Calculated properties

compound; symmetry; method; remark; excess enthalpy over a mechanical mixture of P4/nmm Sc2Sn and P4/nmm Sc2Bi [meV atom⁻¹]
Sc8SnBi3; I4mm; GAM; doubtful: it includes the strain energy of another functional's geometry; -9.485